DFT results

orthorhombic ordered CaHf$_{1.5}$Zr$_{0.5}$Ir$_2$ [C222] | WC (remark: doubtful: it includes the strain energy of another functional's geometry) | energy of mixing from CaHf2Ir2 and CaZr2Ir2 in the I4/mmm structure 0.112 meV/atom